Task: estimate the PBE result for LaVO<sub>3</sub> (Imma, #74).
Answer: magnetic moment 0.40 μB/atom